Computed values

formula & symmetry & case & functional & formation energy per atom [eV atom⁻¹] \\
\hline
ruthenium vanadium oxide RuVO$_{5}$ & Cc, No. 9 & - & r2SCAN+U & -1.69 \\
intermetallic Sc$_{3}$Pd$_{2}$Au$_{7}$ & P4/mmm, No. 123 & no spin & r2SCAN meta-GGA & -0.59 \\